* C15 CeNi2, substitutional silver on the nickel site, 1/16 substitution: GGA-PBEsol density of states within about 0.4 eV of the Fermi energy 2.222 states/eV per atom
* Hf4 Mo1 Pd3 (P4/mmm, #123): MGGAC density of states within about 0.4 eV of the Fermi energy 0.850 states/eV per atom
* Al3 Co2 Pd1 (P4/mmm, #123): rVV10 density of states within about 0.4 eV of the Fermi energy 0.460 states/eV per atom
* Y2Pt9Ag (P4/mmm): GGA-PBEsol density of states within about 0.4 eV of the Fermi energy 0.788 states/eV per atom
* Ag3 S8 Ti3 (R-3m, #166), neutral titanium self-interstitial, 28-atom host supercell: HSE (remark: doubtful: the cells may differ in a second way, such as a distortion that only some of them made, so their differences needn't come from the stated change) density of states within about 0.4 eV of the Fermi energy 0.278 states/eV per atom
* Hf4Zr2GaBi2 (Amm2): r²SCAN density of states within about 0.4 eV of the Fermi energy 0.376 states/eV per atom, G_VRH 58.44 GPa, E_VRH 149.6 GPa, E_mix (ref. Hf6GaBi2 and Zr6GaBi2, both P-62m) -31.22 meV per atom, ν_VRH 0.280, vL (polycrystal) 4.077 km s⁻¹
* Cu1 La1 Ni3 Sc1 (P3m1, #156): GGA-PBEsol density of states within about 0.4 eV of the Fermi energy 0.819 states/eV per atom, E_mix (ref. LaScCu4 and LaScNi4, both P6/mmm) 1.844 meV per atom
* L12 FePt3 (Pm-3m, #221), substitutional zirconium on the iron site, 1/8 substitution: HSE (remark: not the ground state) density of states within about 0.4 eV of the Fermi energy 0.357 states/eV per atom, spin polarization near EF -29.99 %, net spin magnetisation per cell 37.55 μB, maximum site-projected spin moment 3.874 μB